CuAl (C2/m), Al on Cu's site, site of multiplicity 2 and symmetry 2/m, cell with β = 125° by RPBE + dilute-defect thermodynamics with r2SCAN vibrations (remark: not checked against measurements) → log₁₀ of the thermal-equilibrium defect concentration per lattice site at 400 °C at exact stoichiometry -3.8, log10 c_eq (per lattice site) at 400 °C, Al-rich by 0.2 at.% -3.2, log10 c_eq (per lattice site) at 400 °C, Cu-rich by 0.2 at.% -4.4
Au3/Ag(111), unreacted on the surface by RPBE (remark: the same calculation in r2SCAN+rVV10 missed its lab check) → energy of the heaped or upright form less the flat-lying form 0.43 eV
gaseous PdBr, name: palladium monobromide by ωB97M-V//ωB97X-D3(BJ) → Pd(4d) character of the attached electron's orbital at the anion's equilibrium geometry 70 %, Br(4p) character of the attached electron's orbital at the anion's equilibrium geometry 16 %, Pd(5s) character of the attached electron's orbital at the anion's equilibrium geometry 8 %, proportion of the additional electron's orbital in the relaxed negative ion not described by the free atoms' occupied shells 5 %, r_rms of the extra electron's orbital in the relaxed anion 1.5 angstrom
gaseous GeH2(CF3), name: dihydrido(trifluoromethyl)germanium by ωB97X-D3(BJ) → Hirshfeld charge of the germanium atom 0.25 e, net charge on each H atom from Hirshfeld population analysis -0.04 e, Hirshfeld partial charge of the trifluoromethyl (CF₃) ligand -0.17 e, Hirshfeld spin density on Ge 0.81, integrated spin density on each H atom (Hirshfeld partitioning) 0.05, CF3 Hirshfeld spin population 0.09
non-crystalline Ga2O3, O atom (bonded to 3 Ga; 3.62 Å from the defect) (the higher in coupling of 2 such) at an O vacancy holding one H (charge -1; as H on metal; the missing O was bonded to 3 Ga; nearest metals Ga at 1.7 Å, Ga at 1.8 Å, Ga at 2.5 Å, Ga at 3.0 Å and Ga at 3.7 Å) by r²SCAN (remark: such values missed their lab check; a learned potential made the glass; metals trap two of the electrons, and in HSE06 such forms are almost never as stable as charge +1; the sign means little, as η is near 1) → nuclear quadrupole coupling constant C_Q of ¹⁷O 3.33 MHz, η (EFG) 0.98
clean Ru(0001) surface, reaction RuO4 → RuO4* (between the inhibitors) at a full inhibitor layer of ethanethiol (bound by EtSH → C2H5S* + ½ H2; 6.3 per nm²), 1.57 nm² periodic slab model by r2SCAN+rVV10 (remark: not checked against measurements; the inhibitors move aside, over an unknown barrier; the top may be a constrained point on the way into the layer) → transition-state energy relative to the separated reactants -0.44 eV
the aqueous cleavage of the Si-N bond of Si(NHSiH3)3-NH2 (a cluster model of silicon nitride) by OH⁻, 3 further explicit waters, etchant at 1 mol/L, associative path by B3LYP-D4/C-PCM (remark: this method missed its lab check; ωB97M-V's Si-N barriers are far below those from measured etch rates) → Gibbs free energy increase at 25 °C between the two points that define the ωB97M-V barrier 64.4 kJ/mol
Mg–Nb pair (neutral atoms, isolated), lowest state found, head-on (180° c.m. scattering), c.m. energies by scalar-relativistic r2SCAN (remark: not checked against measurements) → apsis of the collision at 1000 eV 0.4996 angstrom, apsis of the collision at 3000 eV 0.3275 angstrom
monoclinic hafnia (P21/c, No. 14), Fe-on-Hf substitution (Fe_Hf), charge +1, spin 5/2, about C1 symmetry, nucleus: Hf with 7 O at 2.04 to 2.25 Å, 3.13 Å from the atom with the most spin by HSE06 (remark: hardly checked against measurements for such a metal; the isotropic part lacks core polarization) → hafnium-177 hyperfine interaction tensor eigenvalue closest to zero 2.90 MHz, principal component of A(¹⁷⁷Hf) with the second-largest magnitude 3.36 MHz, ¹⁷⁷Hf principal hyperfine coupling constant (largest in magnitude) 4.33 MHz
clean InP(110), reaction Zn (adatom) + In (top layer) → Zn (top layer) + In (adatom) (an adatom's exchange into the top layer), 1.47 nm² cell by ωB97M-V//r2SCAN+rVV10 (remark: not checked against measurements) → reaction energy ΔE -0.31 eV
a-SiO2 surface with OH coverage of 4.1 nm⁻², etch step (*O)2SiCl2 + HF(g) → (*O)SiCl2F + *OH (HF breaking the Si-O back bond; once the site has reacted with 1 HCl), fourfold-coordinated Si, initially 1.60/1.61 Å from its O neighbors and 2.02/2.04 Å from its Cl neighbors, 1.61 Å bond dissociates, 1.45 nm² simulation cell by HSE06-D3(BJ)//r2SCAN+rVV10 with a CCSD(T) cluster correction (remark: not checked against measurements; one patch of a glass that a learned potential made; one site of one small amorphous model; the surface is metastable, as it has a lower form) → reactant adsorption energy (negative if bound) -0.62 eV, relative energy of the product (separated reactants = 0) -0.60 eV
the reaction CoH(PF2)(PF3)* → CoH(PF3)* + PF2* on Al/Co-terminated CoAl(110) by r2SCAN+rVV10//rev-vdW-DF2 (remark: this method puts whole depositions too far uphill; a ligand is bound by another atom than usual; the energy of spin polarization is rev-vdW-DF2's; the program warned about an electronic state; the slab's lower magnetic state isn't used) → reaction energy for separately adsorbed reactants and products 0.05 eV